First-principles data

formula; symmetry; system; functional; density of states within about 0.4 eV of the Fermi energy [states/eV per atom]
Ta2NbWC2; P3m1; neutral W interstitial, 24-atom cell; DFT (PBEsol); 0.416
Fe4AlSi3; P4/mmm; -; MS1; 0.297